## trigonal Nb<sub>2</sub>ZrN<sub>3</sub> (#164)
PBE results
mass per unit volume: 7.974 g/cm^3
mean nearest-neighbor separation: 2.218 Å
a-axis lattice constant: 3.037 Å
average nearest-neighbor distance at the 6-coordinate Nb site: 2.220 Å

## tetragonal Au<sub>5</sub>HI<sub>4</sub> (#139)
rVV10 results
formation energy from the elements: -0.04 eV atom⁻¹